DFT results

Q: What does LAK on r2SCAN geometries give for an O atom (bonded to 1 In, 1 Ga and 1 Zn at 1.82 to 2.08 Å) (the lower in coupling of 2 such) in amorphous In-Ga-Zn oxide (In:Ga:Zn = 2:1:1) (defect-free, quenched sample 2) (remark: such values missed their lab check; a learned potential made the glass; the sign means little, as η is near 1)?
A: The quadrupole coupling C_Q of ¹⁷O is -4.79 MHz.